{"formula": "Ba2ZrTiO6", "sg": "Pmm2", "case": "pressurized to 6 GPa", "xc": "DFT (PBEsol)", "cell length a [Å]": 4.053, "b-axis length [Å]": 8.019, "lattice parameter c [Å]": 4.089, "volumetric mass density [g/cm3]": 6.369, "mean nearest-neighbor separation [Å]": 2.121, "minimum pair distance r_min around Ti sites [Å]": 1.839}
{"formula": "B2 RhAl", "case": "pressurized to 2.5 GPa", "xc": "DFT (PBEsol)", "cell length a [Å]": 2.961, "volumetric mass density [g/cm3]": 8.307, "mean nearest-neighbor separation [Å]": 2.564, "minimum first-shell distance around Rh [Å]": 2.564, "distance from rhodium to the furthest atom in its first coordination sphere [Å]": 2.564, "ΔV/V [%]": -1.130, "experiment": "RhAl (CsCl type, Pm-3m) at ambient pressure: a = 2.98 Å; RhAl (Pm-3m) at ambient pressure: density = 8.1 g/cm³ (X-ray)"}